Calculated properties

monoclinic SnCu₂Te₃ (space group Cm), Se_Sn, 1 in 5 by r²SCAN -> density of states within about 0.4 eV of the Fermi energy 0.335 states/eV per atom
orthorhombic Au₅Pt₅Ba₂ (space group Pmmm), Hg_Au (next to 2 Au and 4 Pt), 20% Hg by TM -> density of states within about 0.4 eV of the Fermi energy 0.426 states/eV per atom
RuRh3Al4 (space group Pmmm), neutral Rh vacancy (site 2 of 2), 32-atom cell, from the pure elements by r²SCAN -> defect formation enthalpy ΔHf 2.68 eV
rhombohedral KLaS₂ (potassium lanthanum sulfide) (space group R3̄m), (112̄0) surface, 6.4 Å film by HSE06 -> surface energy σ 0.75 J/m^2